Computed values

1. half-Heusler PtTbSb: GW (G0W0 from r2SCAN) (remark: 4f levels left out) computed minimum direct band gap 0.62 eV, VBM quasiparticle weight Z 0.77, quasiparticle renormalization factor Z at the CBM 0.77
2. Y2MnIr3Si4 (P-4m2): DFT-r2SCAN average volume per atom 16.7 Å^3/atom
3. Ir₃Te₂Se₄ (C2/m): DFT-r2SCAN reflectance at a wavelength of 450 nm 50 %, reflectance at a wavelength of 550 nm 49 %, reflectance at a wavelength of 633 nm 47 %, reflectance at a wavelength of 650 nm 47 %
4. In2TiO5 (Cmcm): DFT-r2SCAN 2p-projected electron count per O site in the occupied bands 4.9, DOS-weighted average of E − E_VBM over occupied O 2p states -2.08 eV
5. BiSnK (P6₃mc): r2SCAN+rVV10 6s-projected electron count per Bi site in the occupied bands 1.7, DOS-weighted average of E − E_VBM over occupied Bi 6s states -11.05 eV, 6p-projected electron count per Bi site in the occupied bands 3.5, DOS-weighted average of E − E_VBM over occupied Bi 6p states -2.49 eV
6. C₁₄H₁₆O₈S (P2₁): r2SCAN+rVV10 electron DOS effective mass 6.2 m_0, effective density of states at the conduction band edge at 300 K 3.9e+20 cm⁻³, CB1–CB2 separation 0.00 eV, effective hole mass 4.0 m_0, density of states effective mass of holes 3.6 m_0, valence band effective density of states Nv at 300 K 1.7e+20 cm⁻³
7. MgBaSbF (P4/nmm): r2SCAN+rVV10 shifted to the HSE06 gap computed absorption onset energy minus bandgap 0.99 eV, photon energy hν at the 10 per micron onset of direct absorption 3.17 eV, linear absorption coefficient (direct transitions, 589 nm) 0.020 per μm, limiting efficiency of a 0.5-micrometre-thick solar cell based on the direct absorption spectrum 7.0 %
8. C₁₄H₁₄N₈S₄ (P2₁/c): r2SCAN+rVV10 distance to the convex hull 209 meV per atom, atomisation energy per atom 4.77 eV/atom, crystallographic density Dx 1.61 g cm⁻³
9. K2CrPN4 (I-4): DFT-r2SCAN ρλ figure of merit along the worst transport axis 430 ×10⁻¹⁶ Ω m², transport spin polarization Pt 100 %
10. CoScBC (P4/nmm): DFT-r2SCAN EFG tensor eigenvalue Vzz for Sc 1.57 ×10²¹ V/m², η of the EFG at Sc 0.00, magnitude of the Sc quadrupole coupling constant 8.35 MHz, Sc NQR frequency ν_NQR (highest line) 1.79 MHz, EFG tensor eigenvalue Vzz for Co -1.59 ×10²¹ V/m², η of the EFG at Co 0.00
11. MnYGeO₅ (P1̄): r2SCAN+U maximum spin moment within an atomic sphere 3.31 Bohr magnetons
12. CaAg2AlS4 (I-42m): DFT-r2SCAN spectral position of the reflectivity minimum 740 nm, dip reflectance 13 %
13. Sc2Rh3Pt3 (Pmmm): DFT-r2SCAN (remark: metallic, and in good metals electrons carry most of the heat) B/G ratio 1.95, vl 5.18 km s⁻¹, sound velocity vT (shear mode) 2.86 km s⁻¹, average speed of sound 3.18 km s⁻¹, Debye temperature θD 382 K, minimum lattice thermal conductivity κ_min 0.99 W/m-K
14. Au₅Ag₄Mg (P4/mmm): DFT-r2SCAN density of electronic states at εF 0.26 per eV per atom
15. In₂CuMg (Cmcm): DFT-r2SCAN magnitude of the Cu quadrupole coupling constant 2.65 MHz, Cu NQR frequency ν_NQR (highest line) 1.46 MHz, EFG tensor eigenvalue Vzz for In 3.70 ×10²¹ V/m², η of the EFG at In 0.62, magnitude of the In quadrupole coupling constant 69.0 MHz, In NQR frequency ν_NQR (highest line) 11.1 MHz
16. FePrGe₂O₇ (P2₁/c): r2SCAN+U EFG tensor eigenvalue Vzz for Fe 5.57 ×10²¹ V/m², η of the EFG at Fe 0.45
17. Hf6NiAs2 (P-62m): DFT-r2SCAN reflectance at a wavelength of 450 nm 48 %, reflectance at a wavelength of 550 nm 49 %, reflectance at a wavelength of 633 nm 58 %, reflectance at a wavelength of 650 nm 58 %
18. Sn₁₃Ni₄Ca₇ (P4/m): DFT-r2SCAN EFG tensor eigenvalue Vzz for Ni -2.88 ×10²¹ V/m², η of the EFG at Ni 0.06, magnitude of the Ni quadrupole coupling constant 11.3 MHz, Ni NQR frequency ν_NQR (highest line) 5.65 MHz
19. Zn₇Ni (Fm3̄m): DFT-r2SCAN reflectance at a wavelength of 450 nm 63 %, reflectance at a wavelength of 550 nm 64 %, reflectance at a wavelength of 633 nm 72 %, reflectance at a wavelength of 650 nm 73 %
20. Ga₃MnNa₃O₈ (R3̄m): r2SCAN+U average electron effective mass 1.70 m_0
21. Mo₃KFr₂F₁₂ (R3̄m): r2SCAN+U electron DOS effective mass 1.2 m_0, effective density of states at the conduction band edge at 300 K 3.2e+19 cm⁻³, energy of the next same-spin conduction band above the lowest conduction band 0.48 eV, absolute energy difference between the majority- and minority-spin conduction band edges 0.12 eV, effective hole mass 4.1 m_0, density of states effective mass of holes 6.3 m_0
22. NH₄BePO₄ (Pna2₁): DFT-r2SCAN bulk modulus B0 68 GPa
23. Zn₃Rh₄V (Pmmm): DFT-r2SCAN modulus of rigidity 72.0 GPa, modulus of elasticity 193 GPa, Poisson coefficient 0.34, crystallographic density Dx 10.2 g cm⁻³, bulk modulus −V(∂P/∂V) 203 GPa, universal elastic anisotropy index 0.98
24. Au₂RhBa₆O (P2₁/c): DFT-r2SCAN enthalpy of formation -0.90 eV/atom
25. IrNi₃Mg₂ (R3̄m): DFT-r2SCAN (remark: metallic, and in good metals electrons carry most of the heat) B/G ratio 2.03, vl 5.47 km s⁻¹, sound velocity vT (shear mode) 2.99 km s⁻¹, average speed of sound 3.33 km s⁻¹, Debye temperature θD 416 K, minimum lattice thermal conductivity κ_min 1.1 W/m-K
26. T1-phase NbNaO₃: DFT-r2SCAN average Bader volume per Na atom 8.1 Å3, average Bader volume per Nb atom 8.8 Å3, average Bader volume per O atom 14.0 Å3
27. PuCe₃O₈ (R3̄m): DFT-r2SCAN valence-band hole effective mass within the ab plane 14 m_0
28. Tc₃Nb₂Ta (P4/mmm): DFT-r2SCAN 5d-projected electron count per Ta site in the occupied bands 3.8, tantalum 5d band centre (filled states only, Fermi level at zero) -3.09 eV, 4d-projected electron count per Nb site in the occupied bands 4.1, niobium 4d band centre (filled states only, Fermi level at zero) -3.01 eV, 4d-projected electron count per Tc site in the occupied bands 6.1, technetium 4d band centre (filled states only, Fermi level at zero) -2.78 eV
29. SmTe₃ (Cmcm): r2SCAN+rVV10 mean Bader effective charge QB of Sm 1.70 e, mean Bader effective charge QB of Te -0.57 e
30. CrK₃O₄ (Fmm2): r2SCAN+U dE_g/dP -1.1 meV/GPa, computed derivative of the band gap with respect to ln V 0.04 eV, computed change in the smallest direct energy gap per unit volumetric strain -0.13 eV, volume dependence of the magnetic moment, ∂ln m/∂ln V 0.07, bulk modulus −V(∂P/∂V) 34.1 GPa
31. ω-Fe: DFT-r2SCAN ε1 at 633 nm -0.64, Im(ε) at 633 nm 22
32. Y10Al4Ge11 (C2/m): DFT-r2SCAN Y 4d contribution to N(EF) in states per eV per Y atom 0.69, Al 3p contribution to N(EF) in states per eV per Al atom 0.17, Ge 4s contribution to N(EF) in states per eV per Ge atom 0.026, Ge 4p contribution to N(EF) in states per eV per Ge atom 0.20